DFT results

Calculations on the band of the Si-O stretch of OH bonded to Si (mixed with the motion of the slab's own bonds; the higher in wavenumber of 2 such; one mode per cell) at the reacting site after the step O-HfCl3* + H2O2 → O-HfCl2(OOH)* + HCl (earlier: HfCl4 binds at O-H and loses Cl as HCl) on α-cristobalite SiO2(101) surface with 4.9 single silanol groups per nm² (cell area 1.6 nm²) with PBEsol (remark: such values missed their lab check in r2SCAN+rVV10; the product may have lower forms) yield a harmonic wavenumber of 973 cm-1.